Calculations on Ti$_2$Li$_7$S$_6$ (R$\bar{3}$, rhombohedral) with r2SCAN (remark: the magnetic order is undecided) yield a net magnetic moment μ of 0.2 μB per atom.
Calculations on PdMn$_3$ (Pmmn, orthorhombic) with r2SCAN yield an enthalpy of formation of -0.3 eV/atom.